DFT results

formula  space group  system  functional  remark  result
monoclinic ZrO2  -  N_O–Ti_Zr complex  HSE06  N_O–Ti_Zr(+7) may not be converged  μ_spin(q = +7) 0 μ_B
monoclinic HfO2  P2_1/c  Ba_Hf–Ti_Hf complex  HSE06  the host may rearrange around Ba_Hf–Ti_Hf(0)  μ_spin(q = 0) 0 μ_B
alpha-Al2O3  R-3c  Cl on O's site next to Zr on Al's site  HSE06  some electrons of Cl_O–Zr_Al(-3) may be the host's own  μ_spin(q = -3) 1 μ_B